Simulation summary

| Formula | Space group | Functional | Volume [Å³ per atom] |
|---|---|---|---|
| LiZrIrNi | F-43m | HSE06 hybrid DFT | 14.6 |
| W<sub>2</sub>Ru | P4/mmm | PET-MAD-S 1.6 (machine-learned potential) | 15.2 |
| RbCrS<sub>2</sub> | R3m | r2SCAN meta-GGA | 21.7 |
| Cs<sub>2</sub>SrZnI<sub>2</sub>Br<sub>4</sub> | I4/mmm | HSE06 hybrid DFT | 39.0 |